Simulation summary

At the HSE06 level, the (010) face of FeSn(PO<sub>4</sub>)<sub>2</sub> (P2<sub>1</sub>/m) (2 O termination above FeSnP<sub>2</sub>O<sub>4</sub>, from the bulk band edges) shows an E<sub>vac</sub> − E<sub>CBM</sub> of 4.6 eV.

At the HSE06 level, the (Vac<sub>C</sub> + Vac<sub>Si</sub>) complex in 4H-silicon carbide (P6<sub>3</sub>mc) shows a magnetic moment (q = -1) of 1 Bohr magnetons, a magnetic moment (q = -2) of 0 Bohr magnetons and a magnetic moment (q = -3) of 1 Bohr magnetons.

According to r²SCAN, the (110) face of Zn<sub>2</sub>SiO<sub>5</sub> (Imm2) (half a plane of O termination above ZnO) has a vacuum work function of 7.0 eV.

According to r2SCAN with HSE06 band edges, a S<sub>F</sub> center in matlockite-type strontium fluorochloride (P4/nmm) has an emission linewidth at 300 K for electron capture by the 0 charge state of 0.59 eV.